[HSE06 on r²SCAN geometries] bare p(2×2) buckled-dimer (100) surface of silicon modified by adding 1.7 bromine atoms per square nanometer, recoil ejection of Br from the surface, 1.18 nm² slab at 0 K, outermost Br launched along the outward normal, 1 bond to substrate Si (remark: the same calculation in r2SCAN missed its lab check on differences between elements' cohesive energies): unrelaxed removal energy of neutral Br (all atoms fixed) = 3.59 eV
[HSE06 (relaxed in HSE06)] interstitial H in amorphous In-Nb-O with an In/Nb atomic ratio of 5/1 (remark: a learned potential made the glass; not checked against measurements; only 4 of 12 sites gave a value; in r2SCAN it would probably ionise first at some sites): inter-site standard deviation of the lowest single-step barrier, metal-bound H to hydroxyl, charge -1 = 0.32 eV
[HSE06] alpha-quartz SiO2 in P3221, Hf on Si's site next to interstitial F, net spin 0 μB at charge +1 and 1 μB at charge 0, in a metastable form at charge 0 (remark: it has rearranged away from the named sites; the same atoms are lower as another defect; such values missed their lab check): reorganization energy in charge state 0, from the optimized geometry of charge state +1 = 6.71 eV
[DD-RSH-CAM] monoclinic hafnium oxide in P21/c, Ir atom occupying a Hf lattice site (Ir(Hf)) (remark: spin-orbit coupling matters here, and is left out; less sure for a partly filled d or f shell; an unsure finite-size correction): (-5/-3) thermodynamic transition level above the valence band edge = 6.18 eV, (-5/-3) thermodynamic transition level below the conduction band edge = 0.66 eV
[ωB97M-V/SMD//B3LYP-D4] the aqueous oxidation of the Si-H bond of Si(SiH3)3-H (a cluster model of silicon) by H2O2 with HF, 3 further explicit waters, etchant at 1 mol/L, its parts already together, one-step oxidation (remark: this method missed its lab check; the change with temperature is unreliable): Gibbs free energy barrier at 80 °C (largest rise from the reactants or any preceding minimum) = 155.0 kJ/mol, log10 of the Eyring rate constant per bond (s⁻¹) at 80 °C and 1 M preassociated etchant = -10.1
[PBEsol] 2H-MoS2 in P63/mmc, Cl on S's site next to interstitial H, 2H polytype, at the measured lattice, charge -1, Cs symmetry: average H–Mo bond length (2 bonds of the defect H, 72-site supercell, single k-point) = 1.830 Å
[PBE0-D3(BJ)//ωB97X-D3(BJ)] product complex of the gas-phase abstraction Ru(cod)(CO)3 + NH2 → Ru(cyclo[CH2CH2CHCHCH2CHCHCH])(CO)3 + NH3, doublet; cod: 1,5-cyclooctadiene (remark: not checked against measurements): enthalpy change from the free reactants at 298 K = -104.8 kJ/mol
[B2GP-PLYP-D3(BJ)//ωB97X-D3(BJ)] gas-phase ion-pair formation e⁻ + Co(CO)2(NO)(py) → Co(CO)2(py)⁺ + NO⁻ + e⁻, py: pyridine (remark: not checked against measurements): thermochemical threshold at 0 K = 7.15 eV
[ωB97X-D3(BJ)] product complex of the gas-phase protolysis ScCp2Cl + HI → ScCpClI + CpH, multiplicity: singlet: H–C distance (bond formed in the reaction) = 1.10 Å, H-C Mayer bond order (bond formed by the reaction) = 0.90
[r²SCAN+rVV10 with HSE06 band edges + a hydrogenic model with r²SCAN's band mass] zinc-blende CdTe in F-43m, interstitial Na, in the growth that favours it most, with chemical potentials relative to the elements of -1.19 eV for Na (remark: a lower state may be missing; not checked against measurements): energy of formation for net charge 0 with the electron chemical potential at the VBM = 0.92 eV
[HSE06] O vacancy near the interface of Hf0.5Zr0.5O2/SiO2 on Si(001), 1.3 Å into amorphous SiO2 from interface 4, the lower (001) face of Si against SiO2, site bonded to 2 Si (remark: one site in one model): net spin moment, q = 0 = 0.00 Bohr magnetons, nearest Si–Si spacing across the vacancy for q = 0 = 2.56 Å
[r2SCAN] zinc selenide, Au interstitial (Au(i)) (remark: this charge state isn't settled): shortest Au–Se bond length, q = 0 = 2.41 Å
[harmonic transition-state theory on rev-vdW-DF2] Si3H8* dissociation to SiH3SiH2SiH2* and H* on the Ni/Si-terminated NiSi(111) surface at a preadsorbed CH2CHCH2 coverage of 1.7 nm⁻², periodic surface cell of 1.16 square nanometres (remark: this method missed its lab check on clean surfaces' barriers; the saddle has no imaginary mode on a rigid slab; the saddle is mainly another motion than the bond's breaking): log10 kf(200 °C) in s⁻¹ = 11.1, log10 kf(300 °C) in s⁻¹ = 11.3, log10 kf(400 °C) in s⁻¹ = 11.4, log10 of the reverse rate constant in s⁻¹ at 300 °C, per site at unit coverages = 1.5
[r2SCAN] amorphous ternary oxide containing indium and zinc in a mole ratio of 1 to 3, O atom (bonded to 2 In and 2 Zn; 3.13 Å from the defect) (the lower in shift of 2 such) at an O vacancy holding one H (charge +1; as H on metal; the missing O was bonded to 1 In and 3 Zn; nearest metals Zn at 1.8 Å, Zn at 2.0 Å, In at 2.4 Å, Zn at 2.5 Å and Zn at 3.0 Å) (remark: not checked against measurements; a learned potential made the glass; without the cell's charged background, about 0.2 eV higher per unit of positive charge; with the core hole its sign may differ): O 1s binding energy shift without final-state effects, relative to the O average in the defect-free film = 0.00 eV, ΔEB(O 1s, initial state) with respect to the same site in the defect-free cell = 0.06 eV
[r²SCAN with half a core hole] amorphous ternary oxide containing indium and gallium in a mole ratio of 1 to 2, O atom (neighbours Ga at 1.85 Å (which has 4 O), Ga at 1.86 Å (4 O), Ga at 1.96 Å (5 O); 3.0 Å from the defect) at an O vacancy (charge +2; the missing O was bonded to 3 Ga; nearest metals Ga at 2.2 Å, Ga at 2.6 Å, Ga at 2.6 Å, Ga at 3.1 Å and Ga at 3.2 Å), smeared by 1 eV, energy axis anchored to the peak position measured for ZnO (remark: not checked against measurements; a learned potential made the glass; includes a lasting rearrangement of the glass): σ_peak (O K-edge absorption, 1st of 2 peaks) = 1.20 Mb, cross section at the 2nd of 2 maxima in the O K-edge NEXAFS = 0.60 Mb
[ωB97X-D3(BJ)] vapor-phase ligand metathesis of MoF5 with AlI3 giving MoF4I and AlFI2: bond length r(Mo–F) (reactant 1, reacting bond) = 1.81 Å, Mayer's bond order for the reacting molybdenum-fluorine bond in the first-listed reactant = 0.96, Hirshfeld charge of Mo in the first reactant = 1.08 e, second reactant's reacting Al–I bond length = 2.43 Å, Mayer bond order in reactant 2 of the Al–I bond involved in the reaction = 1.29, Hirshfeld charge on Al in the second reactant = 0.35 e